Computed values

Q: What does AM05 give for a neutral silicon antisite on the carbon site (Si_C) (next to 4 Si) in TiSi4C5 (space group I-4) (40-atom supercell, referenced to the pure elements) (remark: doubtful: it includes the strain energy of another functional's geometry)?
A: The formation energy is 2.64 eV.

Task: estimate the HISS result for Li2Cu2TiS4(001) (space group I-42m) (16.8 Å thick).
Answer: electron affinity 1.71 eV

Task: estimate the DFT (LDA) result for a sheet of scandium tantalate (space group P2/m) (1-layer-thick film).
Answer: calculated smallest direct gap 3.596 eV

Q: What does DFT (LDA) give for CASN(100) (space group P21) (14.7 Å thick)?
A: The electron affinity is 1.28 eV.

Q: What does PET-MAD-S 1.6 (machine-learned potential) give for the (110) surface of MgLa2Zn (space group Fm-3m) (10.7 Å film)?
A: The surface energy is 0.77 J/m².

Q: What does DSH give for a neutral K vacancy in KLaO2 (space group P63/mmc) (32-atom cell)?
A: The calculated gap between filled and empty levels is 0.000 eV, the net spin moment of the cell is 1 μB and the largest spin moment on one atom is 0.101 μB.

Task: estimate the r²SCAN+rVV10 result for LuMn2C2 (space group Fddd).
Answer: calculated band gap 0.00 eV

Task: estimate the DFT (PBEsol) result for the (11-20) surface of Sr2RhGa (space group R3m) (6.4 Å film).
Answer: density of states within about 0.2 eV of the Fermi level 0.794 states/eV per atom

Task: estimate the HISS result for the (110) surface of Zr3Fe2Ir (space group P4/mmm) (6.8 Å film).
Answer: density of states within about 0.2 eV of the Fermi level 0.325 states/eV per atom, spin polarisation near the Fermi level 10.43 % and largest spin moment on one atom 2.881 μB

Task: estimate the r²SCAN+rVV10 result for a substitutional iridium impurity at the cobalt site (Ir_Co) in Hf2CoGe2 (space group Cmmm) (1 of 6 replaced).
Answer: density of states within about 0.4 eV of the Fermi level 0.416 states/eV per atom

Q: What does rSCAN give for Al3AsSb2(10-10) (space group P63mc) (7.3 Å thick)?
A: The ionization potential is 5.13 eV.

Q: What does vdW-DF2 give for LaAgOSe (space group P4/nmm)?
A: The hole mass (harmonic mean over directions) is 0.519 m_e.

Task: estimate the optPBE-vdW result for thallium triiodide(001) (space group Pnma) (14.4 Å thick) (remark: doubtful: it includes the strain energy of another functional's geometry).
Answer: surface energy 0.18 J/m²

Q: What does DFT (r2SCAN) give for a substitutional selenium impurity at the bromine site (Se_Br) in Rb2PtBr2I4 (space group I4/mmm) (1 of 8 replaced)?
A: The substitution energy is 1.84 eV.

Task: estimate the PET-OMAD-S (machine-learned potential) result for a neutral vacancy on the silver sublattice (V_Ag) in Ag2Zn5Al (space group I4/mmm) (32-atom supercell, referenced to the pure elements).
Answer: formation energy 0.62 eV

Q: What does DFT (PBEsol) give for a substitutional zinc impurity at the aluminum site (Zn_Al) (site 2 of 3) in Ga2Al3PAs4 (space group R3m) (1 of 21 replaced)?
A: The substitution energy is 1.19 eV.

Task: estimate the PBEsol+DMFT result for As substituting for Fe in FeSn2 (space group Fmmm) (1 in 12).
Answer: largest lasting moment of a d shell in the paramagnet 1.614 μB and largest instantaneous moment of a d shell 2.231 μB

Task: estimate the DFT (PBEsol) result for Sr6PdNi (space group P-31c).
Answer: lattice constant a 7.246 Å and lattice constant c 14.05 Å

Task: estimate the DFT (r2SCAN) result for CaPd2Au4 (space group I4/mmm).
Answer: density of states within about 0.2 eV of the Fermi level 0.326 states/eV per atom

Q: What does DFT (r2SCAN) give for Cs3ClBr2(10-10) (space group P-3m1) (13.0 Å thick)?
A: The ionization potential is 5.00 eV.

Q: What does DFT (PBEsol) give for a neutral vacancy on the indium sublattice (V_In) (site 4 of 4) in In4GaAl3N8 (space group Pm) (32-atom supercell)?
A: The net spin moment of the cell is 3 μB and the largest spin moment on one atom is 0.555 μB.

Task: estimate the optPBE-vdW result for In7Te (space group Fm-3m).
Answer: density of states within about 0.4 eV of the Fermi level 0.449 states/eV per atom

Task: estimate the v2-sregTM result for Ge substituting for N in ThNAt (space group P4/nmm) (1 in 8).
Answer: net spin moment of the cell 1.007 μB and largest spin moment on one atom 0.261 μB

Q: What does HISS give for PdCu3(10-10) (space group P63/mmc) (9.0 Å thick)?
A: The work function is 4.79 eV.